DFT results

At the revPBE level, Re-site In (In_{Re}) in ReSTe [No. 119] (1 in 8) (remark: doubtful: the moment doesn't fit the electron count, so bands are partly filled on this k-mesh) shows a cell spin magnetic moment of 0.777 Bohr magnetons and a largest local magnetic moment (spin contribution) of 0.309 Bohr magnetons.
According to SCAN, Hg substituting for B in Mg3B2O6 [Pnnm] (25% Hg) has a cell spin magnetic moment of 1 Bohr magnetons and a largest local magnetic moment (spin contribution) of 0.333 Bohr magnetons.
At the DFT-r2SCAN level, Al-site Pb (Pb_{Al}) in calcite-type AlBO3 (1 in 8) shows a cell spin magnetic moment of 1 Bohr magnetons and a largest local magnetic moment (spin contribution) of 0.321 Bohr magnetons.
According to DFT-PBEsol, a neutral P vacancy (site 1 of 2) in LaYP2O8 [I-4m2] (36-atom cell) has a cell spin magnetic moment of 1 Bohr magnetons and a largest local magnetic moment (spin contribution) of 0.287 Bohr magnetons.
According to DFT-PBEsol, Mn-site Ga (Ga_{Mn}) in rutile MnF2 (1 in 8) has a cell spin magnetic moment of 4.031 Bohr magnetons and a largest local magnetic moment (spin contribution) of 4.113 Bohr magnetons.
According to DFT (LDA), a neutral As monovacancy (V_{As}) in CuAu-ordered GaAlAs2 [No. 115] (32-atom cell) (remark: doubtful) has a cell spin magnetic moment of 0.000 Bohr magnetons and a largest local magnetic moment (spin contribution) of 0.000 Bohr magnetons.
At the DFT-PBE level, N-site Sn (Sn_{N}) in In4AsN3 [No. 215] (1 in 12) (remark: doubtful: the moment doesn't fit the electron count, so bands are partly filled on this k-mesh) shows a cell spin magnetic moment of 0.556 Bohr magnetons and a largest local magnetic moment (spin contribution) of 0.093 Bohr magnetons.
At the HSEsol level, Sb-site Ti (Ti_{Sb}) (site 1 of 2) in hexagonal GeSb4Te7 (25% Ti) shows a cell spin magnetic moment of 1.001 Bohr magnetons and a largest local magnetic moment (spin contribution) of 0.974 Bohr magnetons.
At the DFT-r2SCAN level, a neutral Sn monovacancy (V_{Sn}) in tin oxide (SnO2) [No. 122] (24-atom cell) shows a cell spin magnetic moment of 4 Bohr magnetons.
At the WC level, Fe substituting for Ni in NiO [R-3m] (1 in 14) (remark: doubtful: the moment doesn't fit the electron count, so bands are partly filled on this k-mesh) shows a cell spin magnetic moment of 2.24 Bohr magnetons and a largest local magnetic moment (spin contribution) of 3.415 Bohr magnetons.
According to DFT-PBEsol, a neutral Cu interstitial in Cr2O3 [R-3c] (40-atom cell) (remark: doubtful) has a cell spin magnetic moment of 0.003 Bohr magnetons and a largest local magnetic moment (spin contribution) of 2.108 Bohr magnetons.
At the SCAN level, In-site Ru (Ru_{In}) (next to 1 As and 3 P) in In3P2As [No. 156] (1 in 12) (remark: doubtful: the moment doesn't fit the electron count, so bands are partly filled on this k-mesh) shows a cell spin magnetic moment of 0.602 Bohr magnetons and a largest local magnetic moment (spin contribution) of 0.331 Bohr magnetons.
According to DFT-PBE, a neutral Zr vacancy in ZrO2 [P42/nmc] (24-atom cell) has a cell spin magnetic moment of 4 Bohr magnetons and a largest local magnetic moment (spin contribution) of 0.676 Bohr magnetons.
At the DFT-r2SCAN level, a neutral Hg monovacancy (V_{Hg}) (site 1 of 2) in cadmium mercury selenide (CdHg2Se3) [No. 156] (24-atom cell) (remark: doubtful: the moment doesn't fit the electron count, so bands are partly filled on this k-mesh) shows a cell spin magnetic moment of 0.984 Bohr magnetons and a largest local magnetic moment (spin contribution) of 0.092 Bohr magnetons.
At the DFT-r2SCAN level, a neutral P-on-Zn antisite in LiZnP [F-43m] (24-atom cell) (remark: doubtful) shows a cell spin magnetic moment of 0.334 Bohr magnetons and a largest local magnetic moment (spin contribution) of 0.050 Bohr magnetons.
According to DFT-PBE, Bi substituting for Mn (site 3 of 3) in Cd2Mn3Te5 [Cm] (1 in 9) (remark: not the ground state) has a cell spin magnetic moment of 38.99 Bohr magnetons and a largest local magnetic moment (spin contribution) of 4.286 Bohr magnetons.